Simulation summary

Compound & Space group & Case & Method & Remark & Quadrupole coupling eQVzz/h of ⁷⁵As [MHz] \\
\hline
zinc-blende GaAs & F-43m & As on Ga's site next to a vacancy of Ga, charge 0, spin 1/2, about C1 symmetry, nucleus: As with 3 Ga at 2.42 to 2.45 Å, 3.66 Å from the atom with the most spin & DD-PBE0 on HSE06 geometries & probably depends on the cell's size; rough, as it's sensitive to the k-mesh & -39.7 \\